First-principles data

With DFT (r2SCAN), we obtain for an O atom (bonded to 2 In and 1 Zn; 3.04 Å from the defect) at an O vacancy (charge +2; the missing O was bonded to 3 In and 1 Zn; nearest metals In at 2.2 Å, In at 2.4 Å, In at 2.8 Å, In at 3.3 Å and Zn at 3.5 Å) in reduced-density amorphous InGaZnO4 (ρ = 5.53 g cm⁻³) (remark: not checked against measurements; a learned potential made the glass; includes a lasting rearrangement of the glass; without the cell's charged background, about 0.2 eV higher per unit of positive charge; with the core hole its sign may differ) an initial-state O 1s binding-energy shift (relative to its element's mean in the defect-free film) of 0.18 eV and an initial-state O 1s binding-energy shift (relative to the same atom without the defect) of 0.65 eV.